Calculated properties

* CH₃C(O)CHC(CH₂)O* + O* → CH₂C(O)CHC(CH₂)O* + OH* on Mo(111): RPBE//rev-vdW-DF2 activation energy E_a (reference: reactants adsorbed separately) 0.65 eV
* reaction Ir(cod)(Cp)* + H* → Ir(cod)* + CpH* on Ir(211), cod: 1,5-cyclooctadiene: rev-vdW-DF2 (remark: this method missed its lab check; the path may rise further; only an estimate, as no saddle converged) activation energy E_a (reference: reactants adsorbed separately) 1.10 eV
* reaction Ru(C6H6)(tmm)* + O* → Ru(CH2C(CH)CH2)(C6H6)* + OH* on Ru(0001), tmm: trimethylenemethane: rev-vdW-DF2 (remark: this method missed its lab check) activation energy E_a (reference: reactants adsorbed separately) 1.49 eV
* Al(CH₃CH(CH₂)CH₃)3Cl* + RhCl₂* → Al(CH₃CH(CH₂)CH₃)2Cl* + Rh(CH₃CH(CH₂)CH₃)Cl₂* on the Al/Rh-terminated RhAl(110) surface: optB88-vdW//rev-vdW-DF2 (remark: the same calculation in rev-vdW-DF2 missed its lab check; a much lower path may exist; further bonds break past the saddle) activation energy E_a (reference: reactants adsorbed separately) 1.12 eV
* SiH₄* + Cl* → SiH₃* + HCl* over Rh(111) at an Cl precoverage of 6.0 per nm², supercell area of 1.01 nm²: RPBE//rev-vdW-DF2 (remark: a pose with a barely broken bond is lower; an adsorbed state may be short-lived; it may split as it lands) activation energy E_a (reference: reactants adsorbed separately) 0.57 eV
* the reaction CH3NCH2* + O* → CH3NCH* + OH* on Cu(111): optB88-vdW//rev-vdW-DF2 (remark: the same calculation in rev-vdW-DF2 missed its lab check; a lower minimum lies just before the saddle) activation energy E_a (reference: reactants adsorbed separately) 0.83 eV
* conversion of adsorbed AlH(CH₃)₂Cl and adsorbed TiCl₃ into adsorbed Al(CH₃)₂Cl and adsorbed TiHCl₃ on Al-terminated Al₃Ti(110): rev-vdW-DF2 (remark: this method missed its lab check; further bonds break past the saddle) activation energy E_a (reference: reactants adsorbed separately) 0.68 eV
* surface reaction WF₅(ads) + AlH₃F(ads) → WHF₅(ads) + AlH₂F(ads) on W(110): r2SCAN+rVV10//rev-vdW-DF2 (remark: the same calculation in rev-vdW-DF2 missed its lab check; only an estimate, as no saddle converged; further bonds break past the saddle) activation energy E_a (reference: reactants adsorbed separately) 1.01 eV
* the reaction Al(CH3)2Cl* + TaBr5* → Al(CH3)2BrCl* + TaBr4* on Al-terminated Al3Ta(110): optB88-vdW//rev-vdW-DF2 (remark: the same calculation in rev-vdW-DF2 missed its lab check; further bonds break past the saddle) activation energy E_a (reference: reactants adsorbed separately) 0.79 eV
* Al(CH₃CH(CH₂)CH₃)2* + CoCl₂* → Al(CH₃CH(CH₂)CH₃)2Cl* + CoCl* on the Al/Co-terminated CoAl(110) surface: r2SCAN+rVV10//rev-vdW-DF2 (remark: the same calculation in rev-vdW-DF2 missed its lab check; the energy of spin polarization is rev-vdW-DF2's; the program warned about an electronic state; may be too high, as its change with spin is borrowed; the barrier may be too low, as DFT didn't follow the whole path; the slab's lower magnetic state isn't used) activation energy E_a (reference: reactants adsorbed separately) 0.65 eV
* elementary step SiH₄(ads) + I(ads) → SiH₃(ads) + HI(ads) on the Si-terminated (101̄2) surface of TaSi₂: r2SCAN+rVV10//rev-vdW-DF2 (remark: the same calculation in rev-vdW-DF2 missed its lab check; the surface itself rearranges; the barrier may be far too high, as the path may not begin at the reactant's lowest pose) activation energy E_a (reference: reactants adsorbed separately) 1.77 eV
* reaction Al(CH3CH(CH2)CH3)3Cl* + Ti(N(CH3)2)2Cl* → Ti(CH3CH(CH2)CH3)(N(CH3)2)2Cl* + Al(CH3CH(CH2)CH3)2Cl* on Al-terminated γ-TiAl(110): r2SCAN+rVV10//rev-vdW-DF2 (remark: the same calculation in rev-vdW-DF2 missed its lab check; the energy of spin polarization is rev-vdW-DF2's; a lower minimum lies just before the saddle; the slab's lower magnetic state isn't used) activation energy E_a (reference: reactants adsorbed separately) 1.68 eV